Computed values

Calculations on a LaYGa2Al2(11-20) slab in P-3m1 (d_slab = 6.4 Å) with DFT (r2SCAN) yield a DOS within ~0.2 eV of EF of 0.580 states/eV per atom.
Calculations on a slab cut parallel to the (11-20) plane of LaCrAs2 (thickness t ≈ 8 Å (ordered-cell indices)) with hybrid DFT (HSE06) yield a DOS within ~0.2 eV of EF of 0.201 states/eV per atom, a spin polarisation near the Fermi level of 50.48 % and a maximum spin magnetic moment on a single atom of 3.271 μB.
With HISS, we obtain for the (110) surface of La2O in P4/mmm (7.7 Å film) (remark: doubtful) a DOS within ~0.2 eV of EF of 0.706 states/eV per atom.
With hybrid DFT (HSE06), we obtain for a slab cut parallel to the (100) plane of La3GeN (thickness t ≈ 10 Å (ordered-cell indices)) a DOS within ~0.2 eV of EF of 0.613 states/eV per atom.